single Rh adatom at a densely packed step edge of Pt(100) by transition-state theory on r²SCAN+rVV10 (remark: this method missed its lab check on barriers; functionals disagree on its spin) -> terrace diffusion hop rate per path at 25 °C 4.3e-07 s⁻¹, terrace diffusion hop rate per path at 100 °C 0.0027 s⁻¹, terrace diffusion hop rate per path at 250 °C 56 s⁻¹, terrace diffusion hop rate per path at 400 °C 14000 s⁻¹